With GGA-PBEsol, we obtain for orthorhombic Zn2CaNSb (Pmmm, orthorhombic) (at 3 GPa) a mean density of states in a window of roughly ±0.2 eV centred on EF of 0.274 states/eV per atom.
With GGA-PBE, we obtain for rhombohedral Ga2ZnRuSc4 (R-3m, rhombohedral) (-0.75% strain applied along the [0001] axis) a mean density of states in a window of roughly ±0.2 eV centred on EF of 0.476 states/eV per atom.
Calculations on cubic CdCr6Ge (Pm-3, cubic) with GGA-PBEsol yield a mean density of states in a window of roughly ±0.2 eV centred on EF of 0.694 states/eV per atom, a GH of 103.8 GPa, a Hill-averaged Young's modulus of 267.4 GPa, an elastic constant C11 of 381.2 GPa, an elastic constant C12 of 124.8 GPa and an elastic constant C44 of 90.12 GPa.
With GGA-PBEsol, we obtain for tetragonal In2Sc3La3C2 (P-4m2, tetragonal) (remark: doubtful) a mean density of states in a window of roughly ±0.2 eV centred on EF of 0.275 states/eV per atom.